Simulation summary

rhombohedral LaCo2Zn in R-3m, rhombohedral; r2SCAN; magnitude of the Co quadrupole coupling constant: 54.9 MHz; maximum cobalt nuclear quadrupole resonance (NQR) frequency: 11.8 MHz; EFG V_zz (Zn): 9.58 ×10²¹ V/m²; EFG asymmetry parameter η at the Zn site: 0.00; magnitude of the Zn quadrupole coupling constant: 28.3 MHz; maximum zinc nuclear quadrupole resonance (NQR) frequency: 8.48 MHz
tetragonal GdCr4Al8 in I4/mmm, tetragonal; r2SCAN; magnitude of the Cr quadrupole coupling constant: 11.4 MHz; maximum chromium nuclear quadrupole resonance (NQR) frequency: 5.78 MHz
ZrIrIn2 in Cmcm; r2SCAN; magnitude of the In quadrupole coupling constant: 191 MHz; maximum indium nuclear quadrupole resonance (NQR) frequency: 31.8 MHz
orthorhombic CrGeOS in Amm2, orthorhombic; r2SCAN+rVV10; magnitude of the Ge quadrupole coupling constant: 14.2 MHz; maximum germanium nuclear quadrupole resonance (NQR) frequency: 2.36 MHz; EFG V_zz (O): -6.91 ×10²¹ V/m²; EFG asymmetry parameter η at the O site: 0.88; magnitude of the O quadrupole coupling constant: 4.28 MHz; maximum oxygen nuclear quadrupole resonance (NQR) frequency: 1.15 MHz
orthorhombic ScRuPdZn in Pmmm, orthorhombic; r2SCAN; magnitude of the Ru quadrupole coupling constant: 65.7 MHz; maximum ruthenium nuclear quadrupole resonance (NQR) frequency: 17.6 MHz; EFG V_zz (Pd): -8.56 ×10²¹ V/m²; EFG asymmetry parameter η at the Pd site: 0.63; magnitude of the Pd quadrupole coupling constant: 137 MHz; maximum palladium nuclear quadrupole resonance (NQR) frequency: 38.4 MHz
tetragonal LaMnRuC2 in I-4m2, tetragonal; r2SCAN; magnitude of the Mn quadrupole coupling constant: 47.4 MHz; maximum manganese nuclear quadrupole resonance (NQR) frequency: 14.2 MHz; EFG V_zz (Ru): 5.79 ×10²¹ V/m²; EFG asymmetry parameter η at the Ru site: 0.00; magnitude of the Ru quadrupole coupling constant: 64.4 MHz; maximum ruthenium nuclear quadrupole resonance (NQR) frequency: 19.3 MHz
monoclinic Cr2Rh6Pd in C2/m, monoclinic; r2SCAN; magnitude of the Pd quadrupole coupling constant: 57.8 MHz; maximum palladium nuclear quadrupole resonance (NQR) frequency: 16.6 MHz
K2BaNp2S7 in I4/mmm; r2SCAN+rVV10; magnitude of the Ba quadrupole coupling constant: 7.47 MHz; maximum barium nuclear quadrupole resonance (NQR) frequency: 3.79 MHz